Computed values

When magnesium cadmium zinc oxide (Mg₂CdZn₃O₆) in Cm (uniaxially strained by -2.25% along [001], zero transverse strain) is calculated with DFT (PBEsol), the average electron effective mass is 0.21 mₑ.
When Zn2As2O7 in C2/m (-2% biaxial strain in the (010) plane) is calculated with DFT (PBEsol), the elastic strain energy is 4.123 meV/atom and the mean in-plane stress (negative in compression) is -2.565 GPa.
Experiment gives unstrained SnO2 (tetragonal, P42/mnm) a band gap of 3.6 eV. When rutile SnO₂ in P4₂/mnm (+2% (001) biaxial strain, out-of-plane dimension fixed) is calculated with GW (G0W0 from PBE), the calculated electronic band gap is 1.28 eV.
We ran AM05 on LiScFe2O4 in P4/mmm and found that its mean density of states in a window of roughly ±0.2 eV centred on E_F is 0.431 states/eV per atom, its spin polarization ratio near the Fermi energy is -57.72 % and its largest atomic spin magnetic moment is 2.441 Bohr magnetons.
When a two-dimensional structure of ZnH₂O₂ is calculated with DFT (PBEsol), the distance between the outermost atomic planes is 3.982 Å, the unit-cell edge length a is 3.178 Å and the mean distance between the zinc site and the 6 closest atoms is 2.100 Å.
We ran WC on AlIn₂P₂Sb in Imm2 (-3% (001) biaxial strain, out-of-plane dimension fixed) and found that its elastic strain energy is 22.13 meV/atom and its mean in-plane stress (negative in compression) is -4.710 GPa.
We ran DFT (LDA) on ScBa₂SbS₆ in Fm3̄m and found that its mean density of states in a window of roughly ±0.2 eV centred on E_F is 0.259 states/eV per atom.
We ran DFT (PBEsol) on Li₂SbVO₆ in R3̄ and found that its ΔH_f is -1.97 eV per atom.
We ran SevenNet-0+D3(BJ) (machine-learned potential) on silver lanthanum oxide (AgLaO₂) in R3̄m (using the NaLaO₂ cell parameters) and found that its frequency of the lowest Γ-point optical mode (negative values denote imaginary frequencies) is 47.71 cm⁻¹.
When Li2MnNb2O7 in I4/mmm is calculated with PBE+U, the calculated gap between occupied and unoccupied bands at the sampled k-points (may overestimate the band gap, reported as 0 below 0.1 eV) is 1.44 eV.
We ran WC on ZnGeN₂ in R3̄m and found that its hole conductivity effective mass (directional harmonic mean) is 0.635 mₑ.
We ran DFT (PBE) on GeSi₃ in P2/m (-0.5% [100] uniaxial strain) (remark: doubtful: the gap is so narrow that the bands may be inverted) and found that its average electron effective mass is 0.27 mₑ.